rigid-ion Morse (force field) run on Ba1 O9 Sn3 Sr2 [No. 164] finished: Θ_D (elastic) = 517.2 K
DFT (r2SCAN) run on ordered WTaS1.5Te1.5Se [No. 156], Bi-on-Ta substitution (6-fold site), doped with 25% bismuth finished: density of states within about 0.4 eV of the Fermi energy = 0.428 states/eV per atom
DFT (r2SCAN) run on Ge1 Si1 Sn1 [No. 156], (11-20) facet, H-terminated 4.2 Å slab finished: valence band maximum below the vacuum level = 5.11 eV
DFT (PBE) run on InGaPAs [Cm], (010) surface, 10.3 Å film finished: valence band maximum below the vacuum level = 5.10 eV
DFT (PBEsol) run on ordered Sn0.75Ge0.25O2 [No. 121] finished: volume per atom = 10.9 Å3/atom
DFT (r2SCAN) run on ordered Hf0.25Ti0.75N [No. 65], O-on-N substitution (next to 1 Hf and 5 Ti), doped with 6.25% oxygen finished: density of states within about 0.4 eV of the Fermi energy = 0.402 states/eV per atom
DFT (PBEsol) run on O3 Sc2 [No. 167], (10-11) facet, slab thickness = 6.6 Å finished: electron affinity = 3.34 eV
r2SCAN+D3(BJ) run on S1 Se1 Sn1 [No. 12], two-dimensional (2D) nanosheet, 1 ML finished: valence band maximum below the vacuum level = 6.47 eV
optB88-vdW run on TiHfCN [P4mm], Zr substituting for Hf (next to 4 C and 2 N), 12.5% Zr finished: density of states within about 0.4 eV of the Fermi energy = 0.262 states/eV per atom
DFT (PBEsol) run on ordered Ba0.5Sr0.5TiO3 [No. 8] finished: unit-cell edge length a = 7.949 Å, b = 7.855 Å, lattice constant c = 3.934 Å
DFT (PBEsol) run on ordered Sc0.75Al0.25N [No. 166], (11-20) facet, slab thickness = 4.6 Å finished: surface energy = 3.14 J/m²
rigid-ion Morse (force field) run on α-quartz GeO2, (0001) facet, slab thickness = 5.7 Å finished: surface energy = 2.29 J/m²